Relaxed structures from a DFT study of Be on Si's site next to Sc on Si's site in SiC (P63mc)

They can include metastable forms and reference structures, such as a clean host or a free molecule. Learned potentials proposed many of the starting structures, and made any amorphous part.

A periodic cell (BeC200ScSi198, net moment 1 μB), relaxed in r2SCAN:
400
Lattice="15.3893 0 0 -7.6947 13.3275 0 0 0 20.1545" pbc="T T T"
Si 12.31 0.001 0
Si 7.695 2.666 -0.002
Si 10.771 2.666 -0.001
Si 13.847 2.667 -0.001
Si -3.08 5.332 -0.001
Si -0.002 5.332 -0.002
Si 3.079 5.33 -0.001
Si 6.156 5.331 0.001
Si 9.233 5.332 0.001
Si -4.617 7.998 0
Si 4.618 7.996 0
Si 7.695 7.998 0.003
Si 3.08 10.663 -0.002
Si 6.158 10.662 0.002
C 3.074 0.002 1.883
C 6.159 0 1.883
C 9.235 0 1.887
C 12.31 0.001 1.889
C 15.385 0.003 1.884
C 1.534 2.671 1.88
C 4.619 2.667 1.881
C 7.695 2.666 1.889
C 10.771 2.666 1.89
C 13.847 2.668 1.888
C -3.079 5.332 1.889
C -0.001 5.333 1.887
C 3.08 5.33 1.89
C 6.156 5.33 1.892
C 9.233 5.332 1.891
C -4.616 7.999 1.892
C -1.537 7.996 1.886
C 1.542 7.994 1.887
C 4.619 7.995 1.889
C 7.696 7.999 1.895
C -6.154 10.661 1.885
C -3.077 10.661 1.885
C 0.005 10.66 1.883
C 3.082 10.662 1.887
C 6.16 10.661 1.893
Si -0.003 1.78 2.513
Si 3.075 1.787 2.499
Si 6.155 1.777 2.513
Si 9.234 1.776 2.519
Si 12.31 1.778 2.52
Si -1.54 4.444 2.518
Si 1.537 4.445 2.516
Si 4.618 4.44 2.52
Si 7.696 4.442 2.52
Si 10.772 4.443 2.52
Si -3.076 7.109 2.517
Si 0.001 7.109 2.517
Si 3.081 7.106 2.518
Si 6.157 7.107 2.521
Si 9.235 7.108 2.521
Si -4.617 9.777 2.519
Si -1.534 9.773 2.51
Si 1.545 9.771 2.514
Si 4.62 9.772 2.518
Si 7.701 9.777 2.528
Si -6.164 12.436 2.507
Si -3.077 12.44 2.502
Si 0.004 12.436 2.51
Si 3.079 12.438 2.518
Si 6.154 12.44 2.519
C -0.004 1.783 4.407
C 3.071 1.795 4.385
C 6.155 1.773 4.413
C 9.232 1.775 4.416
C 12.309 1.778 4.415
C -1.54 4.446 4.413
C 1.536 4.448 4.412
C 4.619 4.434 4.423
C 7.696 4.441 4.417
C 10.772 4.443 4.416
C -3.074 7.111 4.412
C 0.002 7.11 4.414
C 3.084 7.103 4.414
C 6.159 7.105 4.417
C 9.237 7.109 4.417
C -4.613 9.78 4.422
C -1.528 9.773 4.404
C 1.55 9.767 4.407
C 4.624 9.77 4.412
C 7.708 9.779 4.434
C -6.169 12.437 4.397
C -3.08 12.444 4.392
C 0.007 12.432 4.404
C 3.079 12.437 4.414
C 6.152 12.44 4.412
Si 3.058 0.019 4.966
Si 12.31 0 5.04
Si 15.382 0.008 5.031
Si -1.542 2.669 5.037
Si 1.532 2.672 5.031
Si 4.612 2.652 5.034
Si 7.694 2.664 5.036
Si 10.771 2.666 5.039
Si -3.078 5.334 5.037
Si -0.003 5.335 5.037
Si 3.078 5.327 5.036
Si 6.157 5.328 5.039
Si 9.235 5.332 5.041
Si -4.611 7.998 5.036
Si -1.536 7.999 5.036
Si 1.546 7.992 5.034
Si 4.622 7.994 5.039
Si 7.698 7.996 5.041
Si -3.063 10.667 5.014
Si 0.016 10.654 5.026
Si 3.086 10.658 5.035
Si 6.158 10.664 5.039
Si -1.533 13.318 5.014
Si 1.54 13.324 5.036
Si -6.142 10.676 5.063
C 3.037 0.045 6.808
C 12.306 0 6.929
C 15.377 0.017 6.909
C 1.529 2.676 6.921
C 7.689 2.661 6.93
C 10.767 2.666 6.928
C 13.843 2.673 6.925
C -3.08 5.335 6.925
C -0.005 5.338 6.927
C 3.081 5.321 6.929
C 6.153 5.319 6.933
C 9.233 5.332 6.931
C -4.606 8 6.918
C -1.537 8.006 6.928
C 1.551 7.987 6.924
C 4.624 7.991 6.928
C 7.695 7.997 6.923
C 0.032 10.645 6.912
C -3.042 10.673 6.903
C 3.091 10.655 6.923
C 6.159 10.66 6.919
C -1.525 13.305 6.902
C 1.536 13.322 6.928
C 4.609 2.632 6.954
C -6.121 10.693 7.014
Si 4.578 0.812 7.482
Si 7.687 0.881 7.549
Si 3.067 3.542 7.547
Si 6.145 3.537 7.548
Si -3.08 8.901 7.549
Si -1.485 11.528 7.548
Si -4.536 11.661 7.46
Si 1.518 0.9 7.568
Si 10.768 0.888 7.559
Si 13.84 0.898 7.563
Si -0.011 3.561 7.559
Si 9.229 3.554 7.56
Si 12.306 3.559 7.559
Si -1.544 6.227 7.557
Si 1.54 6.212 7.554
Si 4.617 6.216 7.557
Si 7.693 6.218 7.562
Si 10.775 6.224 7.562
Si 0.016 8.873 7.555
Si 3.087 8.88 7.558
Si 6.162 8.888 7.561
Si 9.243 8.86 7.576
Si 1.56 11.541 7.556
Si 4.623 11.549 7.565
Si 7.663 11.588 7.573
C 4.487 0.119 9.248
C -3.993 12.143 9.274
C 1.482 0.912 9.437
C 7.655 0.875 9.447
C 3.049 3.538 9.45
C 9.237 8.765 9.416
C -3.1 8.942 9.447
C 7.571 11.645 9.412
C 10.749 0.891 9.453
C 13.806 0.922 9.455
C 6.128 3.507 9.454
C 9.214 3.548 9.455
C -0.023 3.576 9.455
C 12.294 3.563 9.454
C -1.553 6.239 9.454
C 1.539 6.204 9.452
C 4.611 6.211 9.456
C 7.676 6.196 9.457
C 10.78 6.21 9.457
C 0.028 8.848 9.452
C 3.085 8.876 9.455
C 6.159 8.888 9.454
C -1.368 11.465 9.451
C 1.579 11.54 9.452
C 4.608 11.548 9.457
Sc -5.914 10.867 9.907
Si 12.297 0.001 10.077
Si 15.354 0.037 10.072
Si 1.491 2.641 10.082
Si 7.69 2.643 10.086
Si 10.761 2.666 10.078
Si 13.827 2.68 10.079
Si -0.015 5.34 10.08
Si 3.069 5.345 10.087
Si 6.146 5.339 10.089
Si 9.23 5.33 10.079
Si 12.305 5.332 10.081
Si -1.542 8.014 10.079
Si 1.557 7.977 10.081
Si 4.627 8 10.079
Si 7.703 8.002 10.078
Si 10.76 7.993 10.08
Si 0.098 10.606 10.091
Si -2.93 10.719 10.097
Si 3.1 10.657 10.081
Si 6.164 10.678 10.077
Si -1.512 13.209 10.083
Si 1.531 13.314 10.077
Si 4.571 2.846 10.169
Be 2.863 0.186 10.255
C 3.053 0.012 12.002
C 12.303 0.001 11.968
C 15.375 0.011 11.972
C 4.601 2.646 11.981
C 1.522 2.671 11.971
C 7.688 2.66 11.967
C 10.765 2.666 11.967
C 13.839 2.674 11.969
C -3.081 5.335 11.969
C -0.007 5.338 11.968
C 3.075 5.327 11.97
C 6.151 5.325 11.971
C 9.23 5.332 11.967
C -4.614 8.001 11.97
C -1.541 8.004 11.966
C 1.545 7.99 11.97
C 4.621 7.994 11.969
C 7.697 7.999 11.968
C 0.021 10.648 11.977
C -3.069 10.677 11.967
C 3.085 10.656 11.972
C 6.16 10.664 11.968
C -1.548 13.314 11.96
C 1.532 13.322 11.965
C -6.144 10.68 12.06
Si 3.038 1.75 12.61
Si -0.016 1.777 12.602
Si 6.161 1.758 12.595
Si 9.233 1.772 12.598
Si 12.306 1.777 12.597
Si -1.546 4.446 12.601
Si 1.526 4.441 12.601
Si 7.696 4.441 12.6
Si 10.77 4.444 12.598
Si 4.612 4.458 12.616
Si -3.083 7.113 12.599
Si -0.002 7.112 12.599
Si 3.082 7.11 12.604
Si 6.163 7.116 12.6
Si 9.234 7.115 12.597
Si -4.628 9.787 12.603
Si -1.533 9.777 12.604
Si 1.554 9.766 12.611
Si 4.629 9.776 12.6
Si 7.718 9.791 12.59
Si -6.159 12.449 12.616
Si 0 12.428 12.6
Si 3.078 12.435 12.598
Si 6.155 12.441 12.597
Si -3.118 12.46 12.594
C -0.007 1.782 14.499
C 3.071 1.789 14.505
C 6.15 1.773 14.487
C 9.23 1.775 14.492
C 12.307 1.778 14.494
C -1.542 4.445 14.496
C 1.534 4.446 14.495
C 4.615 4.44 14.498
C 7.693 4.441 14.493
C 10.77 4.443 14.494
C -3.077 7.109 14.495
C -0.001 7.111 14.494
C 3.08 7.106 14.496
C 6.156 7.105 14.495
C 9.234 7.11 14.495
C -4.605 9.772 14.505
C -1.537 9.776 14.496
C 1.544 9.77 14.501
C 4.618 9.772 14.496
C 7.687 9.769 14.5
C -3.083 12.44 14.497
C -0.003 12.437 14.493
C 3.075 12.437 14.494
C 6.151 12.439 14.496
C -6.169 12.451 14.521
Si 3.069 0.003 15.12
Si 12.31 -0.001 15.116
Si 15.383 0.003 15.125
Si 1.532 2.669 15.122
Si 4.61 2.661 15.12
Si 7.692 2.663 15.114
Si 10.77 2.666 15.116
Si 13.846 2.667 15.118
Si -3.08 5.333 15.117
Si -0.004 5.334 15.117
Si 3.072 5.331 15.12
Si 6.158 5.333 15.118
Si 9.233 5.334 15.116
Si -4.615 8 15.119
Si -1.541 7.999 15.117
Si 1.54 7.995 15.12
Si 4.619 7.997 15.118
Si 7.695 8.001 15.118
Si -6.159 10.665 15.109
Si -3.078 10.665 15.12
Si 0.002 10.66 15.118
Si 3.082 10.661 15.119
Si 6.158 10.661 15.118
Si -1.546 13.321 15.116
Si 1.537 13.325 15.116
C 3.077 0.003 17.011
C 6.156 0.001 17.005
C 9.232 0 17.004
C 12.308 0.001 17.006
C 15.382 0.003 17.014
C 1.534 2.668 17.009
C 4.617 2.666 17.007
C 7.693 2.665 17.003
C 10.769 2.666 17.005
C 13.845 2.668 17.007
C -0.002 5.333 17.006
C 3.077 5.33 17.006
C 6.155 5.331 17.006
C 9.232 5.331 17.006
C 12.309 5.332 17.006
C -4.618 7.996 17.009
C -1.54 7.998 17.006
C 1.54 7.995 17.008
C 4.618 7.996 17.007
C 7.694 7.995 17.009
C -6.156 10.661 17.007
C -3.076 10.664 17.01
C 0.001 10.662 17.006
C 3.079 10.662 17.008
C 6.155 10.663 17.009
Si 1.535 0.889 17.636
Si 4.615 0.887 17.636
Si 7.694 0.888 17.634
Si 10.771 0.889 17.635
Si 13.846 0.89 17.638
Si -0.005 3.556 17.636
Si 3.076 3.553 17.635
Si 6.156 3.554 17.635
Si 9.232 3.555 17.634
Si 12.308 3.556 17.636
Si -1.541 6.221 17.635
Si 1.538 6.219 17.637
Si 4.617 6.22 17.636
Si 7.694 6.221 17.638
Si 10.771 6.221 17.637
Si -3.079 8.886 17.636
Si 0 8.885 17.635
Si 3.079 8.885 17.636
Si 6.157 8.887 17.637
Si 9.233 8.887 17.636
Si -4.619 11.551 17.634
Si -1.539 11.551 17.636
Si 1.54 11.551 17.635
Si 4.618 11.552 17.638
Si 7.695 11.551 17.636
C 1.536 0.89 19.531
C 4.617 0.889 19.531
C 7.696 0.89 19.529
C 10.772 0.89 19.531
C 13.847 0.891 19.532
C -0.004 3.556 19.53
C 3.078 3.554 19.53
C 6.157 3.555 19.53
C 9.232 3.555 19.531
C 12.308 3.556 19.531
C -1.54 6.22 19.531
C 1.539 6.218 19.532
C 4.617 6.219 19.532
C 7.694 6.22 19.535
C 10.771 6.22 19.533
C -3.078 8.885 19.531
C 0.001 8.884 19.53
C 3.079 8.885 19.532
C 6.156 8.885 19.534
C 9.233 8.884 19.533
C -4.617 11.551 19.531
C -1.537 11.551 19.531
C 1.541 11.551 19.53
C 4.618 11.551 19.534
C 7.695 11.551 19.533
Si 3.076 0.001 20.149
Si 6.157 0.001 20.149
Si 1.535 2.668 20.148
Si 4.618 2.667 20.148
Si -3.078 10.662 20.15
Si 0.002 10.662 20.15
Si 9.235 0.001 20.151
Si 15.386 0.002 20.151
Si -1.539 7.997 20.151
Si 1.54 7.996 20.152
Si -6.156 10.661 20.151

A periodic cell (BeC200ScSi198, charge -1), relaxed in r2SCAN:
400
Lattice="15.3893 0 0 -7.6947 13.3275 0 0 0 20.1545" pbc="T T T"
Si 0.001 0 0.001
Si 3.078 0 0.001
Si 6.157 0 0
Si 9.236 0.001 0
Si 12.312 0.001 -0.001
Si -1.538 2.666 0.001
Si 1.54 2.664 0.003
Si 4.616 2.664 0.003
Si 7.696 2.665 0.001
Si 10.774 2.666 -0.001
Si -3.077 5.33 -0.002
Si 0 5.331 -0.001
Si 3.077 5.331 -0.001
Si 6.155 5.33 -0.001
Si 1.539 7.997 -0.002
Si -6.155 10.663 -0.002
Si 3.079 10.663 -0.002
C 6.157 -0.001 1.89
C 9.236 0 1.888
C 12.312 -0.001 1.888
C -1.538 2.664 1.89
C 1.541 2.662 1.895
C 4.615 2.662 1.894
C 7.695 2.664 1.889
C 10.773 2.664 1.889
C -3.078 5.329 1.888
C 0 5.329 1.889
C 3.077 5.33 1.888
C 6.154 5.328 1.887
C 9.233 5.328 1.886
C -1.538 7.993 1.884
C 1.539 7.996 1.887
C 4.615 7.995 1.887
C 7.692 7.993 1.883
C 10.772 7.993 1.884
C -3.076 10.661 1.887
C 0.004 10.662 1.883
C 3.079 10.661 1.887
C 6.154 10.66 1.885
C 9.233 10.66 1.888
C -7.693 13.325 1.892
C -4.617 13.325 1.89
Si 0 1.775 2.523
Si 3.078 1.768 2.53
Si 6.157 1.776 2.521
Si 9.234 1.776 2.521
Si 12.312 1.776 2.521
Si -1.539 4.441 2.52
Si 1.539 4.441 2.521
Si 4.615 4.441 2.519
Si 7.693 4.44 2.519
Si 10.772 4.441 2.519
Si -3.077 7.106 2.515
Si 0.001 7.106 2.517
Si 3.076 7.107 2.519
Si 6.152 7.105 2.516
Si 9.231 7.105 2.513
Si -4.616 9.77 2.512
Si -1.533 9.771 2.509
Si 1.541 9.773 2.518
Si 4.616 9.772 2.518
Si 7.691 9.769 2.512
Si -6.152 12.437 2.524
Si -3.078 12.44 2.52
Si 0.003 12.437 2.518
Si 3.079 12.438 2.52
Si 6.156 12.436 2.518
C 0 1.773 4.416
C 3.078 1.761 4.434
C 6.157 1.775 4.414
C 9.234 1.776 4.416
C 12.312 1.775 4.416
C -1.539 4.44 4.416
C 1.538 4.44 4.414
C 4.612 4.44 4.411
C 7.692 4.44 4.414
C 10.771 4.441 4.414
C -3.078 7.106 4.409
C 0.001 7.105 4.412
C 3.075 7.106 4.414
C 6.149 7.103 4.409
C 9.227 7.103 4.405
C -4.614 9.768 4.401
C -1.527 9.768 4.396
C 1.542 9.772 4.412
C 4.616 9.77 4.413
C 7.688 9.764 4.402
C -6.152 12.432 4.423
C -3.076 12.438 4.415
C 0.006 12.436 4.409
C 3.08 12.437 4.413
C 6.155 12.434 4.411
Si -1.538 2.663 5.042
Si 1.538 2.663 5.043
Si 4.617 2.664 5.039
Si 7.693 2.663 5.042
Si 10.773 2.664 5.04
Si -3.079 5.33 5.037
Si -0.001 5.33 5.04
Si 3.075 5.329 5.04
Si 6.15 5.327 5.037
Si 9.23 5.328 5.036
Si -1.537 7.996 5.03
Si 1.537 7.997 5.039
Si 4.613 7.994 5.037
Si 7.686 7.989 5.03
Si 10.766 7.991 5.024
Si 9.227 10.647 5.02
Si -3.062 10.654 5.01
Si 0.004 10.661 5.039
Si 3.079 10.661 5.039
Si 6.155 10.657 5.036
Si -1.531 13.323 5.038
Si 1.542 13.325 5.04
Si 4.618 13.325 5.039
Si 7.693 13.321 5.038
Si -4.612 13.307 5.074
C 9.241 0 6.925
C -1.537 2.663 6.93
C 1.54 2.666 6.921
C 4.615 2.671 6.916
C 7.694 2.665 6.929
C 10.775 2.666 6.928
C -0.004 5.333 6.929
C 3.073 5.331 6.928
C 6.148 5.328 6.923
C 9.228 5.328 6.925
C 12.31 5.331 6.925
C -1.539 7.996 6.917
C 1.534 7.999 6.927
C 4.61 7.994 6.925
C 7.678 7.982 6.916
C 10.758 7.988 6.906
C -3.038 10.638 6.874
C 9.217 10.629 6.894
C 0.006 10.663 6.922
C 3.082 10.662 6.927
C 6.158 10.657 6.925
C -1.522 13.321 6.912
C 4.619 13.325 6.925
C 7.69 13.317 6.917
C -4.607 13.289 7.013
Si -3.093 8.883 7.524
Si 9.213 8.859 7.544
Si -4.596 11.423 7.522
Si 7.703 11.542 7.549
Si 1.51 0.896 7.578
Si 4.669 0.904 7.567
Si 7.703 0.886 7.564
Si 10.777 0.887 7.56
Si 13.852 0.883 7.564
Si 0 3.558 7.566
Si 3.077 3.551 7.562
Si 6.154 3.555 7.565
Si 9.233 3.552 7.56
Si 12.314 3.555 7.56
Si -1.545 6.23 7.556
Si 1.534 6.223 7.56
Si 4.611 6.218 7.559
Si 7.685 6.211 7.556
Si 10.768 6.217 7.553
Si -0.005 8.895 7.558
Si 3.073 8.887 7.559
Si 6.148 8.88 7.556
Si -1.531 11.55 7.589
Si 4.621 11.549 7.559
Si 1.542 11.551 7.563
C 1.415 0.965 9.411
C 4.806 1.002 9.4
C 10.763 6.214 9.449
C 9.177 8.811 9.441
C -3.167 8.877 9.389
C -4.502 11.022 9.357
C 7.73 11.543 9.447
C -1.507 11.58 9.448
C 7.745 0.905 9.456
C 10.786 0.896 9.454
C 13.834 0.886 9.457
C -0.015 3.595 9.458
C 3.078 3.561 9.455
C 6.171 3.587 9.457
C 9.241 3.56 9.453
C 12.316 3.565 9.454
C 1.532 6.235 9.455
C 4.61 6.225 9.455
C 7.684 6.21 9.451
C -1.567 6.273 9.452
C -0.008 8.911 9.453
C 3.07 8.891 9.454
C 6.14 8.883 9.452
C 1.561 11.557 9.457
C 4.632 11.552 9.454
Sc -4.53 13.141 9.937
Si 0 0.014 10.077
Si 6.204 0.002 10.075
Si 9.255 0.006 10.079
Si 12.312 0.003 10.08
Si -1.536 2.671 10.077
Si 1.529 2.672 10.076
Si 4.637 2.685 10.079
Si 7.7 2.674 10.078
Si 10.778 2.671 10.077
Si -3.083 5.345 10.078
Si 3.07 5.335 10.077
Si 6.15 5.339 10.081
Si 9.225 5.332 10.078
Si -0.014 5.366 10.081
Si 1.526 8.013 10.078
Si 4.603 8 10.078
Si 7.656 7.97 10.082
Si 10.736 7.995 10.077
Si -1.558 8.078 10.091
Si 9.233 10.565 10.09
Si -0.013 10.7 10.076
Si 3.086 10.668 10.078
Si 6.169 10.661 10.077
Be -2.96 10.784 10.201
C 0.003 0 11.97
C 6.167 0.01 11.975
C 9.243 0.006 11.971
C 12.315 0.002 11.97
C -1.537 2.671 11.967
C 1.539 2.672 11.969
C 4.619 2.673 11.971
C 7.697 2.674 11.969
C 10.776 2.672 11.967
C -3.079 5.341 11.966
C -0.006 5.347 11.968
C 3.074 5.337 11.968
C 6.151 5.337 11.971
C 9.231 5.337 11.967
C -4.622 8.005 11.962
C -1.547 8.022 11.969
C 1.535 8.007 11.967
C 4.612 8 11.968
C 7.685 7.995 11.971
C -6.151 10.655 11.97
C -3.06 10.676 12.007
C 0.007 10.674 11.972
C 3.084 10.667 11.969
C 6.162 10.664 11.967
C -4.607 13.324 12.088
Si 0.006 1.778 12.595
Si 3.08 1.763 12.598
Si 6.155 1.778 12.597
Si 9.235 1.782 12.596
Si 12.315 1.781 12.596
Si -1.54 4.449 12.594
Si 1.535 4.445 12.595
Si 4.613 4.443 12.599
Si 7.692 4.447 12.597
Si 10.772 4.449 12.595
Si -3.081 7.123 12.591
Si -0.008 7.125 12.595
Si 3.072 7.113 12.596
Si 6.149 7.11 12.603
Si 9.233 7.116 12.596
Si -4.579 9.798 12.587
Si -1.554 9.81 12.601
Si 1.536 9.786 12.596
Si 4.619 9.778 12.596
Si 7.7 9.775 12.601
Si -6.138 12.445 12.605
Si -3.071 12.428 12.615
Si 0.002 12.448 12.599
Si 3.082 12.444 12.599
Si 6.163 12.444 12.597
C 0.002 1.779 14.495
C 3.078 1.794 14.507
C 6.156 1.783 14.498
C 9.235 1.782 14.494
C 12.313 1.781 14.493
C -1.54 4.447 14.492
C 1.536 4.449 14.493
C 4.616 4.449 14.496
C 7.694 4.447 14.495
C 10.773 4.447 14.492
C -3.078 7.115 14.491
C -0.002 7.114 14.492
C 3.076 7.112 14.493
C 6.153 7.111 14.497
C 9.233 7.112 14.493
C -4.617 9.776 14.499
C -1.527 9.776 14.507
C 1.543 9.779 14.495
C 4.619 9.777 14.494
C 7.694 9.773 14.496
C -6.165 12.432 14.51
C -3.062 12.445 14.525
C 0.006 12.445 14.5
C 3.081 12.443 14.496
C 6.156 12.441 14.495
Si 0.002 -0.001 15.119
Si 3.082 0.004 15.107
Si 6.159 0.004 15.124
Si 9.235 0.004 15.116
Si 12.314 0.003 15.115
Si -1.536 2.668 15.114
Si 1.542 2.67 15.117
Si 4.615 2.67 15.119
Si 7.693 2.668 15.115
Si 10.774 2.669 15.114
Si -3.078 5.338 15.112
Si -0.001 5.337 15.113
Si 3.076 5.334 15.114
Si 6.154 5.333 15.116
Si 9.233 5.335 15.114
Si -4.617 8.006 15.114
Si -1.538 8.006 15.116
Si 1.537 8.002 15.113
Si 4.615 8 15.115
Si 7.694 7.999 15.116
Si -6.152 10.662 15.119
Si -3.072 10.667 15.117
Si 0.002 10.666 15.118
Si 3.08 10.666 15.115
Si 6.158 10.665 15.115
C -0.001 0.003 17.01
C 3.077 0.003 17.008
C 6.161 0.005 17.015
C 9.237 0.004 17.008
C 12.313 0.003 17.006
C -1.538 2.668 17.006
C 1.537 2.669 17.01
C 4.619 2.669 17.011
C 7.696 2.668 17.008
C 10.774 2.668 17.005
C -3.077 5.333 17.004
C -0.001 5.333 17.005
C 3.077 5.333 17.006
C 6.156 5.332 17.007
C 9.234 5.333 17.005
C -4.616 7.997 17.007
C -1.539 7.997 17.008
C 1.539 7.999 17.005
C 4.616 7.998 17.006
C 7.695 7.997 17.006
C -6.155 10.661 17.012
C -3.077 10.662 17.013
C 0.004 10.666 17.01
C 3.08 10.665 17.006
C 6.157 10.664 17.006
Si 1.541 0.89 17.636
Si 4.617 0.889 17.636
Si 7.697 0.891 17.639
Si 10.774 0.891 17.635
Si 13.852 0.891 17.637
Si 0.001 3.556 17.636
Si 3.078 3.555 17.637
Si 6.156 3.554 17.638
Si 9.235 3.556 17.634
Si 12.313 3.556 17.634
Si -1.539 6.222 17.634
Si 1.538 6.222 17.634
Si 4.616 6.221 17.634
Si 7.695 6.22 17.634
Si 10.773 6.221 17.633
Si -3.078 8.887 17.636
Si 0 8.888 17.634
Si 3.077 8.887 17.634
Si 6.156 8.887 17.634
Si 9.235 8.886 17.636
Si -4.615 11.553 17.635
Si -1.538 11.553 17.636
Si 1.541 11.554 17.636
Si 4.618 11.553 17.634
Si 7.697 11.552 17.636
C 1.539 0.889 19.534
C 4.617 0.888 19.535
C 7.697 0.89 19.535
C 10.774 0.89 19.531
C 13.851 0.889 19.534
C 0.001 3.554 19.534
C 3.078 3.554 19.534
C 6.156 3.553 19.535
C 9.235 3.554 19.531
C 12.312 3.554 19.531
C -1.539 6.218 19.53
C 1.538 6.22 19.531
C 4.616 6.219 19.531
C 7.695 6.218 19.53
C 10.773 6.218 19.53
C -3.078 8.884 19.532
C 0 8.885 19.53
C 3.078 8.886 19.53
C 6.155 8.885 19.53
C 9.233 8.884 19.532
C -4.617 11.551 19.533
C -1.537 11.551 19.533
C 1.542 11.553 19.531
C 4.617 11.552 19.53
C 7.694 11.551 19.532
Si 9.234 5.33 20.152
Si -4.617 7.995 20.151
Si -1.539 7.995 20.151
Si 4.616 7.997 20.152
Si 7.694 7.995 20.15
Si -3.077 10.663 20.152
Si 0.002 10.663 20.151
Si 6.155 10.662 20.152
